Calculated properties

compound, symmetry, case, functional, change in total cell magnetization due to one vacancy [Bohr magnetons]
Ti7TaN8, Fm-3m, neutral N vacancy, r²SCAN, 0.00